Simulation summary

Cu(acac)2 adsorbed on Al-terminated θ-CuAl2(001) precovered with 16.4 H per nm², 1.83 nm² cell, acac: acetylacetonate
functional: r²SCAN+rVV10//rev-vdW-DF2
remark: the same calculation in rev-vdW-DF2 missed its lab check on clean surfaces; the surface itself rearranges; the layer rearranges into a higher form than its reference, and a lower one may exist; may include a further rebuilding of the surface
adsorption energy (negative if bound): -4.30 eV

CO on an otherwise clean Re(0001) surface, associative (non-dissociative) adsorption at 0.95 nm⁻²
functional: vdW-DF2
remark: the same calculation in r2SCAN+rVV10 missed its lab check
adsorption energy (negative if bound): -1.22 eV

CH3CH(CH3)OH on the (0001) face of ruthenium precovered by N,N′-dimethylacetamidinate at 3.1 per nm², 1.59 nm² cell, Me-amd: N,N'-dimethylacetamidinate
functional: r²SCAN+rVV10//rev-vdW-DF2
remark: the same calculation in rev-vdW-DF2 missed its lab check on clean surfaces
adsorption energy (negative if bound): -0.47 eV

Ir(CH2CHCH2)3 adsorbed on Ir(111) with a precoverage of 5.6 CO nm⁻², supercell area of 1.61 nm²
functional: r²SCAN+rVV10//rev-vdW-DF2
remark: the same calculation in rev-vdW-DF2 missed its lab check on clean surfaces
adsorption energy (negative if bound): -1.59 eV